{"formula": "interstitial H near the interface of amorphous Hf0.5Zr0.5O2 on amorphous SiO2", "case": "0.1 Å into the amorphous Hf0.5Zr0.5O2 from interface 1, bonded to 1 O at charge +1, bonded to 1 Hf at charge -1, Fermi level at the VBM of amorphous Hf0.5Zr0.5O2, against H2 molecules", "xc": "r2SCAN", "remark": "one site in one model; its depth differs with its charge; not checked against measurements", "E^f (q = +1) [eV]": -2.25}
{"formula": "added Mo atom in a-GeO2", "case": "charge q = +2, EF − E_VBM = Eg/2, mean of the per-cell minimum-energy sites", "xc": "DD-PBE0 on r2SCAN geometries", "remark": "not checked against measurements; a learned potential made the glass; this method may prefer other sites", "solution energy with a gas-phase Mo atom as reference [eV]": -5.44}